First-principles data

At the r2SCAN+rVV10 level, the (10-14) facet of CaYPS [R3m] shows a specific surface energy of 0.79 J/m^2. According to r²SCAN, the (0001) facet of La2AlI3 [P-6m2] has a specific surface energy of 0.02 J/m^2. According to r²SCAN, the (10-13) facet of VRuSi [P63/mmc] (remark: perhaps lowered by a distortion) has a specific surface energy of 1.95 J/m^2. At the r²SCAN level, the (2-1-11) facet of Al2Ti3Si2O13 [P31m] (remark: may be polar) shows a specific surface energy of 1.40 J/m^2. According to r²SCAN, the (110) facet of Sr4Ga10Sn13 [I-43m] has a specific surface energy of 0.59 J/m^2. According to r²SCAN, the (110) facet of Hf2TiPt3Zn3 [Pnma] has a specific surface energy of 1.65 J/m^2. According to r²SCAN, the (120) facet of CaMg2WN4 [Pmn21] has a specific surface energy of 1.18 J/m^2. At the r²SCAN level, the (110) facet of Ta8MoGa2Sn [C2/c] shows a specific surface energy of 2.07 J/m^2. According to r²SCAN, the (0001) surface of ZrNb3O6 [P6322] has a specific surface energy of 1.32 J/m^2. According to r²SCAN, the (01-13) surface of Sc3SiTe2 [P-3m1] has a specific surface energy of 0.68 J/m^2. According to r²SCAN, the (103) facet of LiMg2AlS4 [I-4] has a specific surface energy of 0.81 J/m^2. According to r²SCAN, the (114) facet of Mg2AlSbN4 [I-4] (remark: may be polar) has a specific surface energy of 2.27 J/m^2. According to r²SCAN, the (01-13) facet of Nb3C2N [P-3m1] has a specific surface energy of 1.59 J/m^2. According to r²SCAN, the (321) facet of Mn5Sn7 [I4mm] has a specific surface energy of 0.76 J/m^2. At the r²SCAN level, the (001) facet of Li2MgNb4O8 [P2/m] (remark: may be polar) shows a specific surface energy of 2.00 J/m^2. According to r²SCAN, the (110) facet of PtSnO4 [I41md] has a specific surface energy of 1.76 J/m^2. At the r²SCAN level, the (021) facet of MnGeO4 [Pmn21] (remark: may be polar) shows a specific surface energy of 1.25 J/m^2. At the r²SCAN level, the (10-11) facet of C40 NbSi2 [P6222] shows a specific surface energy of 1.94 J/m^2. According to r²SCAN, the (01-12) surface of NaCa3Nb4N8 [R-3m] has a specific surface energy of 0.91 J/m^2. According to r²SCAN, the (20-21) facet of VMoN2 [P-6m2] has a specific surface energy of 2.51 J/m^2. According to r²SCAN, the (203) facet of TaWSi4 [P4/nmm] has a specific surface energy of 2.38 J/m^2. At the r²SCAN level, the (0001) facet of TlPb2LaSnSe4S [R3m] shows a specific surface energy of 0.17 J/m^2. According to r²SCAN, the (105) facet of LaNiRuP2 [I-4m2] has a specific surface energy of 1.11 J/m^2. At the r²SCAN level, the (301) surface of AgO2 [P42/mnm] shows a specific surface energy of 0.26 J/m^2.